DFT results

DFT (PBEsol) predicts that a 2D slab of InSe has a mean in-plane Young's modulus of the sheet of 49.99 N/m.

GFN1-xTB (tight binding) gives PtS2 (P-3m1) a lowest optical phonon at the zone centre (negative if imaginary) of -232.5 cm⁻¹.

r2SCAN meta-GGA gives GeO$_{8}$Ti$_{3}$ (No. 149) (remark: without LO-TO splitting) a highest zone-center phonon frequency of 1034 cm-1.

SevenNet-0 (machine-learned potential) predicts that Si5Ge3 (P-43m) has a Vickers hardness (empirical estimate) of 5.426 GPa, a longitudinal speed of sound in a polycrystal of 6.044 km/s, a transverse speed of sound in a polycrystal of 3.224 km/s and an elastic Debye temperature of 385.5 K.

DFT (PBE) predicts that Cl$_{6}$Na$_{3}$Y (No. 148) (remark: doubtful: it includes the strain energy of another functional's geometry) has a formation energy of -2.03 eV/atom.

SevenNet-0 (machine-learned potential) predicts that AlHf$_{2}$KO$_{6}$ (No. 123) has a formation energy of -2.50 eV/atom.

PET-OMat-S (machine-learned potential) gives AlGaPSb (No. 25) an elastic Debye temperature of 331.8 K.

PBE+D3(BJ) predicts that MoS$_{4}$Zr (No. 187) has a shear modulus (Hill average) of 23.73 GPa, a Young's modulus (Hill average) of 61.81 GPa, an elastic constant C11 of 159.8 GPa, an elastic constant C12 of 70.52 GPa, an elastic constant C13 of 9.62 GPa and an elastic constant C33 of 57.32 GPa.

PBE+D3(BJ) predicts that LuNbSe$_{4}$ (No. 187) has a lattice constant a of 3.527 Å, a lattice constant c of 12.97 Å, a density of 6.934 g/cm³, a mean distance to the nearest neighbour of 2.695 Å, a shortest distance from Nb to its first shell of neighbours of 2.621 Å and a longest distance from Nb to its first shell of neighbours of 2.621 Å.

WC gives MgZnO2 (P3m1) a theoretical band gap of 1.64 eV. Experimentally, Mg0.5Zn0.5O (alloy) has a band gap of 4.5 eV (film, metastable solid solution).

DFT (PBE) gives AuPt (No. 187) ((0001) in-plane biaxial strain of +1.5%) a mean Fermi velocity of 6.702 10⁵ m/s.

HSE06@PBE gives wurtzite AlSb (-2.25% [0001] uniaxial strain, lateral dimensions fixed) a theoretical smallest direct gap of 1.451 eV. As measured, unstrained AlSb (cubic) has a smallest direct gap of 2.3 eV (4.2 K, at the Γ point).